PBEsol+SOC predicts that Au4NpLaGe4 (Cmmm) (remark: doubtful: the cell and its end members may not have kept one structure) has a ΔH_mix relative to NpAu2Ge2 (I4/mmm) and LaAu2Ge2 (I4/mmm) of 65.23 meV atom⁻¹.